DFT results

According to r²SCAN, Ba6In2O (Fm-3m) has a Bader volume averaged over Ba sites of 34.1 Å³, a Bader volume averaged over In sites of 63.5 Å³ and a Bader volume averaged over O sites of 15.7 Å³.

At the r²SCAN level, tetragonal Sc5Se4Sn (I4/m) shows a Bader volume averaged over Sc sites of 11.8 Å³, a Bader volume averaged over Sn sites of 35.4 Å³ and a Bader volume averaged over Se sites of 30.0 Å³.

According to r²SCAN, KNaSnF6 (P312) has a Bader volume averaged over K sites of 20.7 Å³, a Bader volume averaged over Na sites of 8.3 Å³, a Bader volume averaged over Sn sites of 9.3 Å³ and a Bader volume averaged over F sites of 18.1 Å³.

According to r²SCAN+rVV10, orthorhombic BaMgSb2Sn (Cmc21) has a Bader volume averaged over Ba sites of 30.3 Å³, a Bader volume averaged over Mg sites of 8.0 Å³, a Bader volume averaged over Sn sites of 28.8 Å³ and a Bader volume averaged over Sb sites of 48.6 Å³.

According to r²SCAN+U, tetragonal La16Ni8O33 (I-4) has a Bader volume averaged over La sites of 18.0 Å³, a Bader volume averaged over Ni sites of 8.0 Å³ and a Bader volume averaged over O sites of 12.5 Å³.

According to r²SCAN+U, triclinic F14Fe7O2 (P-1) has a Bader volume averaged over Fe sites of 8.7 Å³, a Bader volume averaged over O sites of 14.7 Å³ and a Bader volume averaged over F sites of 14.3 Å³.

According to r²SCAN, monoclinic B3LaO10Sr4 (Cm) has a Bader volume averaged over Sr sites of 17.0 Å³, a Bader volume averaged over La sites of 19.3 Å³, a Bader volume averaged over B sites of 1.7 Å³ and a Bader volume averaged over O sites of 17.0 Å³.

At the r²SCAN level, cubic MgS8Y6 (Fm-3m) shows a Bader volume averaged over Y sites of 15.0 Å³, a Bader volume averaged over Mg sites of 5.7 Å³ and a Bader volume averaged over S sites of 29.4 Å³.

At the r²SCAN level, orthorhombic Cu3Ni4Sn (Pmma) shows a Bader volume averaged over Ni sites of 11.6 Å³, a Bader volume averaged over Cu sites of 11.3 Å³ and a Bader volume averaged over Sn sites of 15.1 Å³.

According to r²SCAN, HfIr3B4 (P63/m) has a Bader volume averaged over Hf sites of 11.1 Å³, a Bader volume averaged over Ir sites of 16.2 Å³ and a Bader volume averaged over B sites of 6.8 Å³.

According to r²SCAN+rVV10, orthorhombic dialuminum triselenide (Imm2) has a Bader volume averaged over Al sites of 6.3 Å³ and a Bader volume averaged over Se sites of 37.1 Å³.

At the r²SCAN level, orthorhombic GaPd2Pt7Sb2 (Cmmm) shows a Bader volume averaged over Pd sites of 15.8 Å³, a Bader volume averaged over Pt sites of 17.4 Å³, a Bader volume averaged over Ga sites of 10.0 Å³ and a Bader volume averaged over Sb sites of 17.2 Å³.

At the r²SCAN level, triclinic As4FeSi4 (P1) shows a Bader volume averaged over Fe sites of 12.7 Å³, a Bader volume averaged over Si sites of 13.6 Å³ and a Bader volume averaged over As sites of 23.6 Å³.

According to r²SCAN+rVV10, monoclinic C7H13Cl3HgN2 (Cc) has a Bader volume averaged over N sites of 11.2 Å³, a Bader volume averaged over H sites of 6.4 Å³, a Bader volume averaged over Hg sites of 23.2 Å³, a Bader volume averaged over C sites of 9.4 Å³ and a Bader volume averaged over Cl sites of 32.0 Å³.

At the r²SCAN+rVV10 level, tetragonal CsMg2NaSb2 (P4mm) shows a Bader volume averaged over Cs sites of 44.0 Å³, a Bader volume averaged over Na sites of 12.9 Å³, a Bader volume averaged over Mg sites of 7.7 Å³ and a Bader volume averaged over Sb sites of 64.2 Å³.

According to r²SCAN+rVV10, triclinic C14H15NO4 (P-1) has a Bader volume averaged over C sites of 8.3 Å³, a Bader volume averaged over H sites of 5.8 Å³, a Bader volume averaged over O sites of 16.8 Å³ and a Bader volume averaged over N sites of 11.4 Å³.